DFT results

compound; method; result
boron dopant replacing germanium at site 2 of atomic plane 2 (coordinated by 4 Ge) at the interface between germanium and amorphous Ti0.50Ge0.50, sample 1; r²SCAN; "dopant-induced volume change -17.2 Å3; residual energy E_res after removing the dopant 0.00054 eV; abs(ΔV) remaining after removal of the dopant 0.16 Å3"
oxygen on the (111) face of iridium subjected to +0.8% strain; r2SCAN (VASP, free layers: 2, k points: 12, layers: 4, spin orbit: False); "adsorption energy of oxygen at a coverage of 1/4 ML -1.82 eV; ν⊥(O) at 1/4 ML 489 cm-1"